First-principles data

Calculations on atomic H adsorbed on Si-terminated tetragonal WSi2(112) precovered with 14.5 O per nm² (1.24 nm² cell) with RPBE//rev-vdW-DF2 (remark: the same calculation in rev-vdW-DF2 missed its lab check on clean surfaces; the surface itself rearranges; the layer rearranges into a lower form than its reference; may include a further rebuilding of the surface) yield a formation energy referenced to gas-phase H2 of -0.37 eV and a change in adsorption energy relative to the clean surface (positive = weaker binding) of 0.16 eV.

Calculations on interstitial O atom in the vicinity of the a-Al2O3/a-SiO2 interface (3.4 Å into the amorphous Al2O3 from interface 1, bonded to 1 O + 1 Si at charge +1, bonded to 2 Si at charge -2, Fermi level at the VBM of amorphous Al2O3, against O2 molecules) with DFT (r2SCAN) (remark: one site in one model; the defect moves or rebonds away from this site; not checked against measurements) yield a ΔEf, charge state 0 of 0.96 eV.